DFT results

C9H7As3 (P-1), at 2 GPa by CAM-B3LYP -> calculated electronic band gap 3.71 eV
Zr2TiCo3Cu6 (Fmmm), -1.6% biaxial strain in the (001) plane by HSE06 -> calculated electronic band gap 0.00 eV
SrGeP2O8 (C2/m), -1.2% biaxial strain in the (001) plane by HSE06 -> calculated electronic band gap 6.66 eV
Co5In2Ni (R3m) by HISS -> calculated electronic band gap 0.00 eV
Al4SnSiS2 (I-4) by HSE06 -> calculated electronic band gap 1.35 eV
Ra4SrTe5 (R-3m) by MVS -> calculated electronic band gap 2.49 eV
Ca2Rh3Zn (R-3m) by WC -> calculated electronic band gap 0.00 eV
Fe3Si (Fm-3m), -2.4% uniaxial strain along [001] by HSE06 -> calculated electronic band gap 0.00 eV [observed: unstrained Fe3Si (Fm-3m): band gap 0 eV (metallic, no gap)]
MgMn2Hg2Te5 (Cm), on the lattice of MgCd2Hg2Te5 by HSE06 -> calculated electronic band gap 1.09 eV
tetragonal rutile vanadium(IV) oxide, +3.38% shear strain between [110] and [001] by AM05 -> calculated electronic band gap 0.00 eV [observed: unstrained VO2 (phase not stated): band gap 0.67 eV (semiconducting state, below transition)]
Sn8Si7C (R3m), at 4 GPa by r2SCAN -> calculated electronic band gap 0.00 eV
Sr4Pd8Bi3Sb (Fmm2), +1.5% biaxial strain in the (010) plane by HSE06 -> calculated electronic band gap 0.00 eV
Ba4Rh2AuZn (P-6m2) by HSE06 -> calculated electronic band gap 0.00 eV
Nb2In (I4/mmm) by PBEsol -> calculated electronic band gap 0.00 eV
TiAgAl3 (P3m1), at 15 GPa by WC -> calculated electronic band gap 0.00 eV
Ba2Cu2Cd2Te5 (P1) by r2SCAN -> calculated electronic band gap 0.87 eV
Mg2GaSbN4 (Pmc2_1) by GLLB-SC -> calculated electronic band gap 2.42 eV
NiPtCuAl3 (Pmm2), at 7.5 GPa by r2SCAN -> calculated electronic band gap 0.00 eV
GeSc2Se4, sheet by HSE06 -> calculated electronic band gap 0.54 eV
Ba3ZrTi2O9 (Amm2), -0.5% biaxial strain in the (001) plane by GW (G₀W₀@r2SCAN) -> calculated electronic band gap 3.66 eV
CeN (cerium(III) nitride) (Fm-3m), -0.5% biaxial strain in the (111) plane by LDA -> calculated electronic band gap 0.00 eV [observed: unstrained CeN (Fm-3m): band gap 0 eV (a metal, no gap)]
LuNiGa5 (P4/mmm) by r2SCAN+SOC -> calculated electronic band gap 0.00 eV
Hf4Mn (I4/m) by HSE06 -> calculated electronic band gap 0.00 eV
ErLa2O4Cl (P4/mmm) by HSE06 (remark: not the ground state; doubtful: the run may have ended in a false, metastable or unconverged electronic or spin state) -> calculated electronic band gap 0.00 eV
Ga7AlAs2Sb6 (R3m) by HSE06 -> calculated electronic band gap 0.16 eV
C4Te6 (P2_1/c) by DD-RSH-CAM+SOC -> calculated electronic band gap 0.94 eV
SrCu2O3 (Cmmm), +1.2% shear strain between [001] and [010] by HSE06 -> calculated electronic band gap 0.00 eV
Cd5S4Te (I-4) by v2-sregTM -> calculated electronic band gap 1.15 eV [observed: CdS0.8Te0.2 (alloy, wurtzite, P63mc): optical gap 2.0 eV (film, direct allowed transition, optical transmission)]
CaTiIrAl (F-43m) by N12 -> calculated electronic band gap 0.75 eV
SrCaAg2AsP (P-3m1), -1.5% biaxial strain in the (0001) plane by HSE06 -> calculated electronic band gap 0.66 eV
Fe2B (iron hemiboride) (I4/mcm), spins parallel by HSE06 -> calculated electronic band gap 0.00 eV [observed: Fe2B (I4/mcm): band gap 0 eV (a metal, no gap)]
PdO2F2 (P-1), at 2 GPa by evGW0@PBEsol -> calculated electronic band gap 2.71 eV